Computed values

Task: estimate the DFT (r2SCAN) result for a lead substitutional on aluminum in Ga$_3$AlSb$_4$ (No. 20) (1/4 substitution) (remark: doubtful).
Answer: energy of substitution 1.41 eV

Q: What does DFT-PBEsol give for Nb substituting for Ti in TiVAl2 (P4/mmm) (1 in 9)?
A: The energy of substitution is 0.16 eV.

Q: What does hybrid DFT (HSE06) give for Si substituting for In in chalcopyrite AgInSe2 (I-42d) (1 in 10) (remark: doubtful)?
A: The energy of substitution is 1.86 eV.

Q: What does DFT (LDA) give for an arsenic substitutional on sulfur in Mg$_4$STe$_3$ (No. 25) (1/4 substitution) (remark: doubtful: it includes the strain energy of another functional's geometry)?
A: The energy of substitution is 2.93 eV.

Q: What does PET-MAD-S 1.6 (machine-learned potential) give for a zinc substitutional on aluminum in Zr$_2$InAl (No. 123) (1/8 substitution)?
A: The energy of substitution is 0.43 eV.

Q: What does SevenNet-l3i5 (machine-learned potential) give for In substituting for Bi in a sheet of Pd5BiSe2 (1 in 4)?
A: The energy of substitution is -0.82 eV.

Task: estimate the r²SCAN+SOC result for a tungsten substitutional on molybdenum (next to 9 Ge) in TaMo$_3$Ge$_7$Si (No. 6) (1/6 substitution) (remark: doubtful: it includes the strain energy of another functional's geometry).
Answer: energy of substitution 0.66 eV

Q: What does DFT-PBEsol give for Ta substituting for Ti in TiAl7 (P2/m) (1 in 4)?
A: The energy of substitution is 0.42 eV.

Q: What does DFT (r2SCAN) give for Fe substituting for Ir in LaIrNi2 (R3m) (1 in 8)?
A: The energy of substitution is 1.12 eV.

Q: What does DFT (LDA) give for Te substituting for As (site 1 of 2) in Ga2Al2PAs3 (Fmm2) (1 in 12) (remark: doubtful: it includes the strain energy of another functional's geometry)?
A: The energy of substitution is 1.01 eV.

Task: estimate the optPBE-vdW result for an aluminum substitutional on zinc (site 1 of 3) in MgLa$_2$Pt$_3$Zn$_4$ (No. 21) (1/12 substitution) (remark: doubtful: it includes the strain energy of another functional's geometry).
Answer: energy of substitution -0.55 eV

Task: estimate the r²SCAN+rVV10 result for a manganese substitutional on platinum (site 1 of 2) in Ba$_6$Pt$_2$PdAu (No. 146) (1/6 substitution).
Answer: energy of substitution 2.88 eV

Task: estimate the DFT-PBEsol result for P substituting for C in SrHfB2C2 (P-3m1) (1 in 8).
Answer: energy of substitution 0.73 eV

Task: estimate the DFT-PBEsol result for a tantalum substitutional on hafnium in HfCo$_2$Al (No. 225) (1/8 substitution).
Answer: energy of substitution 0.31 eV

Task: estimate the AM05 result for a copper substitutional on palladium (12-fold site) in YPd$_5$Si (No. 123) (1/20 substitution) (remark: doubtful: it includes the strain energy of another functional's geometry).
Answer: energy of substitution 1.07 eV

Q: What does PET-MAD-S 1.6 (machine-learned potential) give for Si substituting for P (8-fold site) in WP2 (C2/m) (1 in 24)?
A: The energy of substitution is -0.05 eV.

Task: estimate the DFT-PBEsol result for a mercury substitutional on indium (9-fold site) in Y$_3$PtIn$_5$ (No. 157) (1/15 substitution).
Answer: energy of substitution -0.19 eV

Q: What does DFT-PBEsol give for Al substituting for Sn (4-fold site) in Ca2Pt4ZnSn3 (C222) (1 in 9)?
A: The energy of substitution is -0.52 eV.

Task: estimate the DFT (r2SCAN) result for a cadmium substitutional on magnesium in Mg$_2$Pd$_5$Al (No. 55) (1/8 substitution).
Answer: energy of substitution 0.89 eV

Task: estimate the DFT (r2SCAN) result for a chlorine substitutional on oxygen (site 1 of 6) in TaNbO$_5$ (No. 5) (1/20 substitution).
Answer: energy of substitution 4.28 eV

Task: estimate the MS0 result for a mercury substitutional on aluminum (site 4 of 6) in GaAl$_6$P$_6$Sb (No. 8) (1/18 substitution) (remark: doubtful: it includes the strain energy of another functional's geometry).
Answer: energy of substitution 1.00 eV

Task: estimate the DFT (r2SCAN) result for a potassium substitutional on barium in Ba$_2$Au$_4$Ga$_3$Sb (No. 21) (1/6 substitution).
Answer: energy of substitution 1.44 eV

Task: estimate the hybrid DFT (HSE06) result for a nickel substitutional on arsenic in SrFe$_2$NAs (No. 63) (1/6 substitution) (remark: doubtful: it includes the strain energy of another functional's geometry).
Answer: energy of substitution -17.63 eV

Q: What does DFT-PBEsol give for an iron substitutional on copper in orthorhombic lanthanum cuprate (1/4 substitution)?
A: The energy of substitution is -0.93 eV.

Q: What does DFT (r2SCAN) give for Nb substituting for Ti (site 3 of 3) in CrTi3TaC5 (R3m) (1 in 12)?
A: The energy of substitution is 0.36 eV.

Q: What does r²SCAN-L give for a ruthenium substitutional on platinum in platinum ditelluride (No. 164) (1/9 substitution) (remark: doubtful: it includes the strain energy of another functional's geometry)?
A: The energy of substitution is 0.41 eV.

Q: What does DFT (r2SCAN) give for a manganese substitutional on niobium (site 1 of 3) in Nb$_5$Mo (No. 123) (1/20 substitution)?
A: The energy of substitution is 0.42 eV.

Q: What does r²SCAN+rVV10 give for a lutetium substitutional on barium (6-fold site) in Ba$_3$MoO$_6$ (No. 12) (1/12 substitution)?
A: The energy of substitution is -2.60 eV.

Task: estimate the DFT-PBEsol result for a phosphorus substitutional on oxygen (site 6 of 6) in Ca$_2$LaNbO$_6$ (No. 7) (1/24 substitution).
Answer: energy of substitution 6.66 eV

Task: estimate the hybrid DFT (HSE06) result for a hydrogen substitutional on oxygen (site 3 of 3) in magnesium selenate (No. 62) (1/32 substitution).
Answer: energy of substitution 3.58 eV

Q: What does DFT (r2SCAN) give for a lead substitutional on aluminum (next to 4 As) in GaAl$_3$PAs$_3$ (No. 38) (1/18 substitution) (remark: doubtful)?
A: The energy of substitution is 2.56 eV.

Q: What does rVV10 give for a titanium substitutional on germanium in GST124 (No. 160) (1/7 substitution)?
A: The energy of substitution is -0.16 eV.